Simulation summary

With ωB97X-D3(BJ), we obtain for gaseous CaS⁻ (doublet, anion of: calcium monosulfide) a r(Ca-S) of 2.382 angstrom.